Simulation summary

When TaZrMo2P4 (tantalum zirconium molybdenum phosphide) in No. 38 is calculated with r2SCAN+SOC, the cell volume per atom is 15.8 A^3/atom. When intermetallic Ca2ZnNi2 in No. 71 ((100) in-plane biaxial strain of +0.8%) is calculated with SevenNet-l3i5 (machine-learned potential), the cell volume per atom is 19.4 A^3/atom. When Na3Au2Br (sodium gold bromide) in No. 123 is calculated with GGA-PBEsol, the cell volume per atom is 21.9 A^3/atom. We ran r²SCAN on Pd3Ag in R-3m and found that its cell volume per atom is 15.4 A^3/atom. When Sn3SbO4F3 in No. 146 is calculated with LDA, the cell volume per atom is 15.9 A^3/atom. We ran HSE06 on YCoAl2 in Cmcm (+1.5% uniaxial strain along [100]) and found that its cell volume per atom is 17.6 A^3/atom. When Na2TaBiO6 (sodium tantalum bismuth oxide) in No. 146 is calculated with MACE-MPA-0 (machine-learned potential), the cell volume per atom is 13.0 A^3/atom. When Sn4SSe2Te in P2/m is calculated with GGA-PBEsol, the cell volume per atom is 26.9 A^3/atom.